{"compound": "C₁₆H₃₂CoN₂O₁₆P₄", "space_group": "P1̄, triclinic", "method": "r²SCAN+rVV10 shifted to the HSE06 gap", "photon energy hν at the 1 per micron onset of direct absorption [eV]": 7.42, "computed energy difference ΔE (absorption onset minus band gap) [eV]": 2.51, "photon energy hν at the 10 per micron onset of direct absorption [eV]": 7.64, "α_dir(589 nm) [per μm]": 0.00, "maximum theoretical PV efficiency for a 0.5-micrometer-thick absorber (direct absorption only) [%]": 0.0}
{"compound": "cesium metaphosphate", "space_group": "P2₁/c, monoclinic", "method": "r²SCAN shifted to the HSE06 gap", "photon energy hν at the 1 per micron onset of direct absorption [eV]": 7.74, "computed energy difference ΔE (absorption onset minus band gap) [eV]": 0.62, "photon energy hν at the 10 per micron onset of direct absorption [eV]": 8.81, "α_dir(589 nm) [per μm]": 0.00, "maximum theoretical PV efficiency for a 0.5-micrometer-thick absorber (direct absorption only) [%]": 0.0}